Simulation summary

Within r²SCAN, ZnS in the cubic F-43m structure with 6.25% of the Zn atoms replaced by Ga (1.6×10²¹ cm⁻³) (periodic doping, neutral charge state, lattice vectors held at pristine r2SCAN values, -43m symmetry at the dopant) (remark: not checked against measurements) is found to have a mean Ga nearest-neighbour bond length of 2.457 Å, a distance of Ga from the ideal lattice position of 0.00 Å, a total spin moment per impurity of 0.93 Bohr magnetons and a ⟨dNN⟩ of the replaced atom in the pure host of 2.334 Å.